Calculated properties

[RPBE ΔSCF on r2SCAN+rVV10 geometries] bare Pt(111), surface Pt atom (bonded to 9 Pt, and to C and Mo of the adsorbate; 0.1 Å above the adsorbate-free surface's top heavy atom; one of 2 alike) beside reacted Mo(CO)6 (split into C5MoO5 (on Pt) and CO (on Pt)), coverage 0.94 per nm² (remark: its lab check passed, but had no case like this; other products may be lower): Pt 4f7/2 core-level binding energy (CLBE, Fermi-level reference, aligned to one measured peak) = 71.32 eV, Pt 4f7/2 chemical shift referenced to the substrate's own Pt 4f7/2 line = 0.26 eV